First-principles data

HSE06 hybrid DFT run on C1 Hf2 Mg1 (112̄0) (R3m), slab thickness = 8.1 Å finished: density of states within about 0.2 eV of the Fermi level = 0.442 states/eV per atom
HSE06 hybrid DFT run on Ba2CdBi2 (Cmc21) finished: calculated band gap = 0.45 eV
DFT (PBEsol) run on double perovskite MgLa₂ZrO₆ (010), slab thickness = 8.6 Å finished: surface energy = 1.18 J/m²
PBEsol+DMFT run on Mo5 N8 V3 (P3̄m1), neutral v_Mo center (site 3 of 3), 32-atom simulation cell finished: largest lasting moment of a d shell in the paramagnet = 0.290 μB, largest instantaneous moment of a d shell = 1.739 μB